Simulation summary

* L12 Pt3V, +3% biaxial strain parallel to (001): CHGNet 0.3.0 (machine-learned potential) ΔE vs. the undeformed cell 8.553 meV per atom, average in-plane stress (tensile positive) 3.003 GPa
* orthorhombic SnZnSCl2 (Cmcm), uniaxial strain ∥ [001]: +1.6%: rev-vdW-DF2 ΔE vs. the undeformed cell 0.671 meV per atom, uniaxial tensile stress (negative in compression) 0.617 GPa
* chalcopyrite silver aluminium diselenide, uniaxial strain ∥ [110]: -0.8%: WC ΔE vs. the undeformed cell 0.256 meV per atom, uniaxial tensile stress (negative in compression) -0.416 GPa
* GaMo2C MAX phase (P6_3/mmc), [1-100], [11-20] shear strain component = +4.5%: PET-OMAD-S (machine-learned potential) ΔE vs. the undeformed cell 5.877 meV per atom, shearing stress 3.322 GPa
* tetragonal Sc5PSe4 (I4/m), uniaxial strain ∥ [100]: -1.6%: MACE-MPA-0 (machine-learned potential) ΔE vs. the undeformed cell 2.101 meV per atom, uniaxial tensile stress (negative in compression) -2.123 GPa
* orthorhombic tantalum digermanide (Pnma), uniaxial strain ∥ [100]: +0.5%: PET-OMAD-S (machine-learned potential) ΔE vs. the undeformed cell 0.255 meV per atom, uniaxial tensile stress (negative in compression) 0.981 GPa
* orthorhombic NaB6C (Amm2), +2% biaxial strain parallel to (001): DFT (r2SCAN) ΔE vs. the undeformed cell 8.974 meV per atom, average in-plane stress (tensile positive) 8.713 GPa
* Ba6SnO8 (Fm-3m), -1.5% biaxial strain in the (001) plane: PET-MAD-S 1.6 (machine-learned potential) ΔE vs. the undeformed cell 4.657 meV per atom, average in-plane stress (tensile positive) -2.463 GPa
* rhombohedral Pt3CuGe6 (platinum copper germanide) (R-3m), uniaxial ε_[0001] = +3%, ε⊥ = 0: MACE-MPA-0 (machine-learned potential) ΔE vs. the undeformed cell 8.928 meV per atom, uniaxial tensile stress (negative in compression) 5.051 GPa
* tetragonal intermetallic Sc3TaCo4 (P4/mmm), -2% biaxial strain parallel to (001): MACE-MPA-0 (machine-learned potential) ΔE vs. the undeformed cell 9.778 meV per atom, average in-plane stress (tensile positive) -5.159 GPa
* tetragonal Tl2ZnF4 (thallium zinc fluoride) (I4/mmm), -1% biaxial strain parallel to (001): PET-MAD-S 1.6 (machine-learned potential) ΔE vs. the undeformed cell 0.862 meV per atom, average in-plane stress (tensile positive) -0.845 GPa
* Mg2YSbO6 (R3), +2.4% shear strain between [0001] and [1-100]: DFT (r2SCAN) ΔE vs. the undeformed cell 1.853 meV per atom, shearing stress 2.094 GPa